TiWSi2O8 (Imm2) / DFT (PBEsol) (remark: doubtful: the cell and its end members may not have kept one structure) / E_mix (ref. WSiO4 and TiSiO4, both I41md) -8.648 meV/atom